DFT results

At the HISS level, Hg at the Hf position (Hg_Hf) in monoclinic hafnium oxide in P2₁/c, monoclinic (net magnetization 1 μB (q = -3), 0 μB (q = -4), metastable geometry for q = -3) (remark: one charge is never the lowest (negative U); it has rearranged away from the named sites; such values missed their lab check) shows a vertical optical emission energy, conduction band to defect, charge -3 before capture of 0.29 eV and a vertical optical transition energy for electron ionization at q = -4 of 3.44 eV.